Calculated properties

| formula | theory | result |
|---|---|---|
| 7e15 cm-3 doped 3C-SiC of thickness 11 µm | PBE bands corrected to HSE06 with PBE electron-phonon scattering, in energy-diffusion and device equations | breakdown voltage 622 V; peak field at breakdown 1.23 MV/cm |
| 1.7 µm, 1×10¹⁵ cm⁻³ doped In$_{4}$AsP$_{3}$ layer | VASP (mBJ) | breakdown voltage 70.0 V; log10 of the tunnelling current at breakdown -13.7 A/cm²; electrons' ionisation threshold 3.18 eV; electrons' drift velocity at breakdown 0.521 10⁷ cm/s |
| 2e15 cm-3 doped 3C-BN of thickness 10 µm | Quantum ESPRESSO (PBE) | breakdown voltage 3450 V; field at which electrons ionise 10⁴ times per cm 7.22 MV/cm; holes' ionisation threshold 6.37 eV |
| cubic (3C) C drift region of thickness 20 µm and dopant density 2 × 10^15 cm^-3 | Quantum ESPRESSO (PBE) | breakdown voltage 3590 V; peak field at breakdown 2.42 MV/cm; field at which electrons ionise 10⁴ times per cm 5.72 MV/cm |